Simulation summary

DFT (PBEsol) run on CoSiTi (No. 157), Lu_Ti defect, 1 in 9 finished: substitutional energy = 0.8 eV
r2SCAN+rVV10 run on stannite Cu2SiTe4Zn (No. 121), Pb_Si defect, 1 in 5 finished: substitutional energy = 0.2 eV